Simulation summary

TiAlN2 (space group I41/amd), interstitial I, most stable site, I taken from I2 gas by RPBE on rescaled r2SCAN geometries (remark: not checked against measurements; the small cell strains the interstitial, raising its energy) -> solution energy (without zero-point energy) 13.54 eV, solution energy (with zero-point energy from r2SCAN) 13.58 eV
MgO (space group Fm-3m), Ga substitutional on Mg paired with a Ti substitutional on Mg, charge 0, spin 1/2, about C2v symmetry, nucleus: Ga with 4 O at 2.08 to 2.24 Å, part of the defect, 2.62 Å from the atom with the most spin by HSE06 (remark: this charge is never the stable one; the isotropic part lacks core polarization) -> principal ⁶⁹Ga hyperfine value (smallest in size) -1549 MHz, principal ⁶⁹Ga hyperfine value (middle in size) -1556 MHz, principal ⁶⁹Ga hyperfine value (largest in size) -1561 MHz
NbB2 (space group P6/mmm), Ca migration by the vacancy mechanism, on Nb's site, paired with a vacancy of Nb by r2SCAN (remark: this method missed its lab check; the ideal crystal is unstable in this method) -> activation energy of diffusion at a fixed vacancy concentration 6.13 eV
TiAl (space group P4/mmm), L1_0 phase at a negative pressure of −2 GPa held constant, pulled along [001], all other stresses relaxed, stress and strain referred to the dilated cell by RPBE (remark: past the first instability in r2SCAN) -> true tensile stress (at 5% tensile strain) 5.53 GPa, true tensile stress (at 7.5% tensile strain) 8.08 GPa, true tensile stress (at 10% tensile strain) 10.4 GPa, true tensile stress (at 12.5% tensile strain) 12.7 GPa, true tensile stress (at 15% tensile strain) 15.1 GPa, true tensile stress (at 17.5% tensile strain) 17.3 GPa
bare Ru(0001), C atom (bonded to 3 H and C; one of 3 alike) of intact adsorbed tBuOH, coverage 0.99 per nm² by r2SCAN+rVV10 -> shortest bond length C-H 1.09 Å, longest bond length C-H 1.10 Å, bond length C-C 1.51 Å, height above the adsorbate-free surface's top heavy atom 3.2 Å
Ge diffusion along the coincidence interface of Rh(111) with O-terminated α-quartz SiO2(0001), domain-matched at 13:4 surface unit cells, 13.9° twist, SiO2 carrying strains of -1.5% and -1.5% by RPBE (remark: the same calculation in r2SCAN missed its lab check; an idealized interface; metastable, as the host can rebuild around the defect) -> activation energy including any defect formation (along [-101]) 1.89 eV, activation energy including any defect formation (along [1-21]) 1.89 eV, activation energy in the easiest direction minus the bulk's -0.97 eV, activation energy in the easiest direction minus the bulk's, plus the segregation energy -1.74 eV
unpassivated monoclinic HfO2(-111) surface, reaction GaEt3 → GaEt2* + Et* (dissociative adsorption), A = 1.31 nm² per surface cell by r2SCAN+rVV10 -> length of the new Ga-O bond in the product 1.90 Å, length of the new C-Hf bond in the product 2.32 Å
wurtzite GaN (space group P63mc), Ca substitutional on Ga paired with an In substitutional on Ga, charge +1, spin 1, about Cs symmetry, nucleus: Ca with 5 N at 2.19 to 2.90 Å, part of the defect, 2.26 Å from the atom with the most spin by r2SCAN on HSE06 geometries -> quadrupole coupling eQVzz/h of ⁴³Ca 2.76 MHz, net spin on the atom (in its Voronoi cell) 0.069 electrons
wurtzite AlN, Na substitutional on Al, M_tot = 3 μ_B at q = +1, M_tot = 2 μ_B at q = 0 by DD-r2SCAN (remark: the spin is unsure; the carrier changes its orbital on the way; such barriers missed their lab check, and real ones can be far lower) -> Marcus capture barrier (hole capture at charge 0) 0.16 eV
hexagonal GeO2, H interstitial, M_tot = 0 μ_B at q = +1, M_tot = 1 μ_B at q = 0 by HSE06 (remark: one charge is never the lowest (negative U); from an extrapolated curve; such values missed their lab check) -> relaxation energy (charge 0, from the geometry of charge +1) 2.17 eV, Huang Rhys factor (charge 0, from the geometry of charge +1) 89
zincite (ZnO), Ag substitutional on Zn paired with a Si substitutional on Zn, charge +2, spin 1/2, about C1 symmetry, nucleus: Zn with 4 O at 1.96 to 2.02 Å, 2.95 Å from the atom with the most spin by DD-PBE0 on HSE06 geometries (remark: the isotropic part lacks core polarization) -> isotropic ⁶⁷Zn hyperfine coupling a -5.91 MHz, axial ⁶⁷Zn hyperfine coupling b (A∥ = a + 2b) -0.86 MHz
first transition state in the aqueous oxidation of the Si-Sb bond of SiH2(OH)-SbH2 (a cluster model of antimony-doped silicon) by H2O2 with HCl, 3 further explicit waters, etchant at 1 mol/L, its parts already together, multistep oxidation; at this point: Si-O forms and H transfer by B3LYP-D4/C-PCM -> Si-Sb distance (bond to the leaving group) 2.622 Å, magnitude of the imaginary frequency 437 cm-1, Si-O distance (forming bond) 1.923 Å, angle between the forming bond and the bond to the leaving group 86 degrees